First-principles data

r2SCAN gives a neutral vacancy on the In sublattice (VIn) (11-fold site) in Zr2In9 [P-3] (33-atom cell, In-rich growth conditions) (remark: doubtful) a formation energy of 0.33 eV.

r2SCAN gives a neutral vacancy on the Au sublattice (VAu) in RhNiAuIn [F-43m] (supercell size: 32 atoms, reference: pure elements) a formation energy of 1.48 eV.

r2SCAN gives a neutral vacancy on the Ir sublattice (VIr) (9-fold site) in Sc5Ir3 [P-1] (32-atom cell, Sc-rich growth conditions) a formation energy of 0.38 eV.

HSE06 gives a neutral vacancy on the Sn sublattice (VSn) (next to 3 Si and 1 Sn) in ordered Sn0.1875Ge0.0625Si0.75 [Cm] (supercell size: 32 atoms, reference: pure elements) (remark: doubtful: it includes the strain energy of another functional's geometry) a formation energy of 0.81 eV.

PBEsol gives a neutral Ni antisite on the Al site (NiAl) (site 3 of 3) in Ni4AuAl3 [P4/mmm] (supercell size: 32 atoms, reference: pure elements) a formation energy of 1.27 eV.

r2SCAN gives a neutral vacancy on the B sublattice (VB) in YB [Cmcm] (36-atom cell, B-rich growth conditions) (remark: doubtful) a formation energy of 2.32 eV.

r2SCAN+D3(BJ) predicts that a neutral La vacancy (site 3 of 4) in La4YLuO9 [Cm] (30-atom cell, from the pure elements) has a formation energy of 13.52 eV.

HSE06 gives a neutral Sn antisite on the Bi site (SnBi) in Ba2SnBiO6 [Fm-3m] (supercell size: 40 atoms, reference: pure elements) (remark: doubtful: it includes the strain energy of another functional's geometry) a formation energy of -2.41 eV.

HSE06 gives a neutral native Sn interstitial (Sn_i) in Cs2SnCl6 [P-3m1] (supercell size: 27 atoms, reference: pure elements) a formation energy of 0.09 eV.

PBEsol+D3 predicts that a neutral vacancy on the Ga sublattice (VGa) (site 3 of 8) in ordered GaSe0.375S0.625 [P1] (supercell size: 32 atoms, reference: pure elements) (remark: doubtful: it includes the strain energy of another functional's geometry) has a formation energy of 2.56 eV.

SG4 gives a neutral La vacancy (site 2 of 2) in La6P5S [C2/m] (36-atom cell, from the pure elements) (remark: doubtful: it includes the strain energy of another functional's geometry) a formation energy of 5.99 eV.

AM05 predicts that a neutral Cu vacancy (next to 2 Au and 10 Cu) in AuCu5 [P-62m] (36-atom cell, Cu-rich) (remark: doubtful: it includes the strain energy of another functional's geometry) has a formation energy of 1.07 eV.